{"formula": "TiAu3", "sg": "I4/mmm, No. 139", "xc": "hybrid DFT (HSE06)", "N(E) within ~0.2 eV of E_F [states/eV per atom]": 0.604, "average v_F [10⁵ m/s]": 4.528}
{"formula": "Mg3SSe2", "sg": "Immm", "case": "at 2.5 GPa", "xc": "DFT (r2SCAN)", "maximum distance from S to its first-shell neighbors [angstrom]": 2.661, "volume strain ε_V [%]": -3.232}
{"formula": "Cd2MgBeS2Se2", "sg": "Pm, No. 6", "xc": "OFR2", "m_h* (harmonic average over directions) [m_e]": 0.485}
{"formula": "ZrWN2", "sg": "P-6, No. 174", "xc": "PET-MAD-S 1.6 (machine-learned potential)", "Hill shear modulus [GPa]": 151.1, "polycrystalline Young's modulus (Hill) [GPa]": 384.7, "elastic modulus C11 [GPa]": 448.6, "elastic modulus C12 [GPa]": 203.1, "elastic modulus C13 [GPa]": 171.4, "elastic modulus C33 [GPa]": 558.4}
{"formula": "In3Ga2P2Sb3", "sg": "C2, No. 5", "case": "-0.8% biaxial strain parallel to (010)", "xc": "PBEsol+D3(BJ)", "remark": "doubtful: the gap is so narrow that the bands may be crossed or inverted", "calculated minimum direct band gap [eV]": 0.072}
{"formula": "Ge5Si2C", "sg": "Cmm2, No. 35", "xc": "HSEsol", "atomic volume [A^3/atom]": 18}
{"formula": "Ag4SnSb", "sg": "P4/mmm, No. 123", "xc": "AM05", "formation enthalpy [eV atom⁻¹]": 0.0}
{"formula": "ZnV2O6", "sg": "Amm2, No. 38", "case": "-1% biaxial strain parallel to (001)", "xc": "MACE-MPA-0 (machine-learned potential)", "energy difference ΔE with respect to the unstrained lattice [meV per atom]": 1.496, "mean biaxial stress (tension positive) [GPa]": -1.518}